Computed values

| compound | space group | case | method | remark | result |
|---|---|---|---|---|---|
| CuGe3Pt4Y2 | P-4m2 | neutral platinum interstitial (Pt_i), supercell size: 30 atoms, reference: pure elements | SevenNet-0 (machine-learned potential) | doubtful: it relaxed to a cell whose proportions differ from the given one's by over 8% | E_f 1.04 eV |
| Sr3Ga3Ge2TaO14 | P321 | Fe substituting for Ge, 1 in 4 | TM | doubtful | calculated largest gap near E_F 0.930 eV |
| ordered Sn0.5Ge0.25Si0.25 | I2_12_12_1 | - | PET-MAD-S 1.6 (machine-learned potential) | - | enthalpy of formation 0.09 eV/atom |
| LaSc2BiO6 | Pmm2 | - | HSE06 | - | calculated largest gap near E_F 4.384 eV; calculated HOMO-LUMO energy gap ΔE_HL 4.384 eV |